Calculated properties

bare amorphous HfO2 surface, reaction [C6H7N]* + HfCl4 → [C6H7N]·HfCl4* at a full inhibitor layer of aniline (bound by aniline → C6H6N* + H*; 1.7 per nm²), 1.19 nm² periodic slab, gas held at 10 Pa by transition-state theory on ωB97M-V//r²SCAN+rVV10 (remark: not checked against measurements; an unconfirmed saddle; one patch of a glass that a learned potential made; the product can fall back, so it assumes a further step that takes 1 s; with estimated vibrations) => log10(net TOF / s⁻¹) at 150 °C, without competing reactions -10.4, log10(net TOF / s⁻¹) at 250 °C, without competing reactions -8.4, log10(net TOF / s⁻¹) at 350 °C, without competing reactions -7.1
dimerized Si(100)-(2×1) slab bearing one NH2 per dimer along one side of the row and one H per dimer along the other, reaction Ru(tmm)(CO)3 → Ru(tmm)(CO)2* + CO (Ru(tmm)(CO)3 = tricarbonyl(trimethylenemethane)ruthenium) at a full inhibitor layer of butanethiol (bound by BuSH + NH2* → C4H9S* + NH3; 3.4 per nm²), 1.18 nm² periodic slab, gas held at 10 Pa by transition-state theory on optB88-vdW//r²SCAN+rVV10 (remark: not checked against measurements; a higher saddle may lie on the way; with estimated vibrations) => log10(k/s⁻¹) from the adsorbed state at 250 °C -7.6
clean (100) surface of TiN, reaction RuCpEt(CO)2 → Ru(C5H5)Et(CO)* + CO* (RuCpEt(CO)2 = dicarbonyl(cyclopentadienyl)(ethyl)ruthenium) at a full inhibitor layer of acetylacetone (enol) (bound by Hacac → C5H7O2* + ½ H2; 3.4 per nm²), less one molecule per cell,, cell footprint 1.78 nm² by optB88-vdW//r²SCAN+rVV10 (remark: not checked against measurements; an unconfirmed saddle) => apparent barrier (transition state vs. separated reactants) 1.40 eV, change in transition-state energy due to the inhibitor (inhibited − uninhibited, most favorable site on each) 1.90 eV
bare Mo(110) slab, bis(cyclopentadienyl)dihydridomolybdenum adsorbed on a full inhibitor layer of acetic acid (bound by AcOH → C2H3O* + O* + ½ H2; 3.9 per nm²), cell footprint 1.54 nm² by transition-state theory on optB88-vdW//r²SCAN+rVV10 (remark: not checked against measurements; with estimated vibrations) => Arrhenius activation energy for molecular desorption (250 °C) 0.85 eV, lg(k_des/s⁻¹), molecular desorption, T = 150 °C 6.9, lg(k_des/s⁻¹), molecular desorption, T = 250 °C 8.9, lg(k_des/s⁻¹), molecular desorption, T = 350 °C 10.2
bare Cu(110) slab, bis(ethylcyclopentadienyl)ruthenium adsorbed on a full inhibitor layer of (dimethylamino)trimethylsilane (bound by SiMe3(NMe2) → SiC5H14N* + ½ H2; 1.9 per nm²), less one molecule per cell,, 1.08 nm² periodic slab, gas held at 10 Pa by transition-state theory on optB88-vdW//r²SCAN+rVV10 (remark: not checked against measurements; with estimated vibrations) => log10 of the equilibrium fractional coverage by the intact molecule at 250 °C, ignoring reactions -0.1
amorphous Si3N4 with 4.3 NH2 and 4.3 NH per nm², reaction [C9H21NO3Si]H* + HfCl4 → [C9H21NO3Si]HfCl3* + HCl at a full inhibitor layer of (3-aminopropyl)triethoxysilane (bound by APTES → SiC9H22NO3* + H*; 1.7 per nm²), 1.16 nm² cell, gas at 10 Pa by transition-state theory on HSE06-D3(BJ)//r²SCAN+rVV10 (remark: not checked against measurements; from a constrained structure, not a true saddle; its edge-sharing tetrahedra may be unusually reactive; one patch of a glass that a learned potential made; the products lie above the transition state; the reference layer relaxed to a lower form; the slab has a lower form; with estimated vibrations) => log10(k/s⁻¹) from the adsorbed state at 250 °C -4.3
amorphous SiO2 with 4.1×10¹⁴ OH/cm², reaction CCTBA → Co2(CO)5(C6H10)* + CO (CCTBA = dicobalt hexacarbonyl tert-butylacetylene) at a full inhibitor layer of (dimethylamino)trimethylsilane (bound by SiMe3(NMe2) + H* → SiC3H9* + C2H7N; 2.8 per nm²), less one molecule per cell,, cell footprint 1.45 nm² by ωB97M-V//r²SCAN+rVV10 (remark: not checked against measurements; its electronic state is in doubt; one patch of a glass that a learned potential made; the slab has a lower form) => final-state energy with products adsorbed, relative to reactants at infinite separation 0.28 eV, E(separated products) − E(separated reactants) 0.41 eV
bare W(110) slab, tetrakis(dimethylamido)hafnium adsorbed on a full inhibitor layer of diethyl disulfide (bound by Et2S2 → 2 C2H5S*; 2.7 per nm²), less one molecule per cell,, cell footprint 1.48 nm² by optB88-vdW//r²SCAN+rVV10 (remark: not checked against measurements) => molecular adsorption energy (negative if bound) -1.13 eV
rutile SnO2(110) with 4.7 nm⁻² terminal OH and 4.7 nm⁻² bridging OH, reaction Ru(dmbd)(CO)3 → Ru(dmbd)(CO)2* + CO (Ru(dmbd)(CO)3 = tricarbonyl(2,3-dimethylbutadiene)ruthenium), cell footprint 1.29 nm² by r²SCAN+rVV10 (remark: sensitive to the slab's thickness) => dTS(Ru–O) of the bond formed in the reaction 2.39 Å, Ru–C separation at the saddle point for the bond that breaks 2.65 Å, lower bound on the imaginary frequency of the transition state 37 cm⁻¹, ΔZPE‡ relative to the separated reactants -0.03 eV
hydroxylated m-ZrO2(-111) with 4.5 bridging OH/nm², reaction Ru(acac)2(CO)2 → RuC12H14O6* (in which its C bonds to the surface's O; Ru(acac)2(CO)2 = bis(acetylacetonato)dicarbonylruthenium), cell footprint 1.33 nm² by r²SCAN+rVV10 => product-state length of the newly formed C–O bond 1.38 Å
clean (100) surface of TiC, tetrakis(dimethylamido)hafnium adsorbed on a full inhibitor layer of butanethiol (bound by BuSH → C4H9S* + H*; 2.5 per nm²), less one molecule per cell,, 1.21 nm² periodic slab, gas held at 10 Pa by transition-state theory on r²SCAN+rVV10 (remark: not checked against measurements; crowded by its periodic images; with estimated vibrations) => log10 of the equilibrium fractional coverage by the intact molecule at 250 °C, ignoring reactions 0.0
bare Ru(0001), tricarbonyl(trimethylenemethane)ruthenium adsorbed on a full inhibitor layer of (tert-butyl)(dimethylamino)dimethylsilane (bound by SiMe2(tBu)(NMe2) → SiC8H20N* + ½ H2; 1.9 per nm²), less one molecule per cell,, 1.57 nm² cell by transition-state theory on rev-vdW-DF2//r²SCAN+rVV10 (remark: not checked against measurements; with estimated vibrations) => Arrhenius activation energy for molecular desorption (250 °C) 2.74 eV, lg(k_des/s⁻¹), molecular desorption, T = 150 °C -14.5, lg(k_des/s⁻¹), molecular desorption, T = 250 °C -8.2, lg(k_des/s⁻¹), molecular desorption, T = 350 °C -4.0